According to r2SCAN+rVV10, the Cu(001)/P4mm-PbZr0.5Ti0.5O3(001)/Cu(001) junction in short circuit (17 cation planes thick, ending in (Zr,Ti)O2, ordered alloy, fcc Cu strained to fit the film, abrupt single-domain model, at the interface that the polarization points away from) (remark: not checked against measurements) has an interlayer spacing between the last cation layer of the film and the first electrode layer of 2.36 Å, an intralayer buckling of the electrode's 1st layer of 0.53 Å, a Bader charge per unit area of the electrode half nearer the interface of 2.61 e/nm², an average Bader charge per O atom in the film's outermost O layer of -1.25 e and a greatest out-of-plane protrusion of the film's O atoms past its interfacial cation layer of 0.35 Å.
According to r2SCAN+rVV10, ferroelectric orthorhombic (Pca2_1) HfO2(111) sandwiched between short-circuited Ir(111) electrodes (6 cation planes thick, fcc Ir strained to fit the film, abrupt single-domain model, polarization counted from cubic fluorite, at the interface that the polarization points toward) (remark: not checked against measurements) has an interlayer spacing between the last cation layer of the film and the first electrode layer of 2.76 Å, an intralayer buckling of the electrode's 1st layer of 0.17 Å, a Bader charge per unit area of the electrode half nearer the interface of -1.41 e/nm², an average Bader charge per O atom in the film's outermost O layer of -1.24 e and a greatest out-of-plane protrusion of the film's O atoms past its interfacial cation layer of 0.78 Å.